Computed values

adsorbed Ni(PF3)4 on NiAl(110) (mixed Al/Ni termination, CH3CH(CH2)CH3 precoverage 1.8 nm⁻²), 1.64 nm² cell by rev-vdW-DF2 → maximum Ni–P bond distance in the adsorbate 2.10 Å, adsorbate F–P bond length 1.58 Å